Calculated properties

- CeCoNiAs2 (P4/nmm), -1.2% uniaxial strain along [110]: GGA-PBEsol average DOS within approximately ±0.2 eV of the Fermi level 0.812 states/eV per atom, E(ε) − E(0) 1.089 meV per atom, uniaxial tensile stress (negative in compression) -1.771 GPa
- Mg3MoN4 (Pmn21), +1.5% biaxial strain in the (010) plane, other dimensions held: PBEsol+DMFT calculated band gap 3.6 eV
- Cd2PtO4 (Cmmm): GGA-PBEsol lowest ω_opt(Γ) (< 0 if imaginary) 69.59 cm-1
- AgYF4 (P4/mmm): HSE photon energy at which the absorption coefficient reaches 10 μm⁻¹ 7.705 eV, reflectance at 589 nm 4.098 %, refractive index at a wavelength of 589 nm 1.508, k (589 nm) 0.000, refractive index at a wavelength of 193 nm 1.651, k (193 nm) 0.024
- Ta4AlW5 (P4/mmm), +1.2% biaxial strain in the (100) plane: r2SCAN+SOC calculated band gap 0.0 eV
- PtV2S6 (C2/m), at 3 GPa: HSE06+D3(BJ) average DOS within approximately ±0.2 eV of the Fermi level 0.119 states/eV per atom
- MoSeTe (P1): PET-OMat-S (machine-learned potential) (remark: doubtful: it includes the strain energy of another functional's geometry) formation energy -0.4 eV per atom
- Ta2Cr (I4/mmm): v2-sregTM calculated band gap 0.0 eV
- Sc2ZrPd (P4/mmm), +0.5% biaxial strain in the (001) plane: TASK average electron speed at the Fermi level 3.323 10⁵ m/s
- CsCl-type LaP: MS0 formation energy -1.3 eV per atom; vs measured: LaP (NaCl type, Fm-3m): formation enthalpy -72.2 kcal/mol, or -1.57 eV/atom
- La3CuSnSe7 (P63), +1% biaxial strain in the (0001) plane: HSE calculated band gap 2.3 eV
- hexagonal BaTiSe3, -2% uniaxial strain along [0001]: rMS-RPBEl average volume per atom 27 Å^3/atom
- Mn3NP (Cmcm): HSE (remark: doubtful) average volume per atom 14 Å^3/atom
- V2Se3SH2 (Pm): r2SCAN+D3(BJ) calculated band gap 0.9 eV
- PuGa (R-3m): r2SCAN+SOC (remark: not the ground state; doubtful: it includes the strain energy of another functional's geometry) ΔE relative to I4/mmm 323.8 meV per atom
- TiFe2Al (P4/mmm), -2.25% biaxial strain in the (100) plane, other dimensions held: PBEsol+DMFT max. long-lived d moment (PM state) 0.306 μ_B, largest instantaneous d-shell magnetic moment 1.660 μ_B, quasiparticle mass renormalisation 1.409
- C2H12Ga2N2 (P21/c), at 8 GPa: vdW-DF-C09 electron band mass 1.24 m_0
- C18H8N4O2 (C2/m), +2% uniaxial strain along [100], other dimensions held: r2SCAN+D3(BJ)-ATM (remark: doubtful) m_h* (harmonic average over directions) 1.980 m_0
- Mg2TiO4 (P-3m1): SevenNet-l3i5+D3(BJ) (machine-learned potential) average volume per atom 11 Å^3/atom
- Mn4Ni5 (I4/mmm): MEAM (force field) (remark: not the ground state) average volume per atom 12 Å^3/atom
- Mo2Si (P-31m): vdW-DF3-opt1 average DOS within approximately ±0.2 eV of the Fermi level 0.456 states/eV per atom
- Sc4BiS3 (Pmmm): optB88-vdW average DOS within approximately ±0.2 eV of the Fermi level 0.530 states/eV per atom
- In2Ga2AsSb3 (R-3m): r²SCAN (remark: doubtful) average DOS within approximately ±0.2 eV of the Fermi level 0.548 states/eV per atom
- In3AlP3As (Pm): PET-OMAD-S (machine-learned potential) average volume per atom 25 Å^3/atom